C15 Laves phase BaPt2
functional: Meep, on r2SCAN
WGP ER (λ = 365 nm): 25.7 dB
transmittance of the wire-grid polariser at a wavelength of 365 nm: 65 %

Sc9Al3O2 [P-3m1]
functional: Meep, on r2SCAN
WGP ER (λ = 365 nm): 19.1 dB
transmittance of the wire-grid polariser at a wavelength of 365 nm: 63 %

cubic YPt4Ag [F-43m]
functional: Meep, on r2SCAN+rVV10
WGP ER (λ = 365 nm): 24.6 dB
transmittance of the wire-grid polariser at a wavelength of 365 nm: 66 %

tetragonal Zr4AgIn3 [I4/mmm]
functional: Meep, on r2SCAN
WGP ER (λ = 365 nm): 28.7 dB
transmittance of the wire-grid polariser at a wavelength of 365 nm: 65 %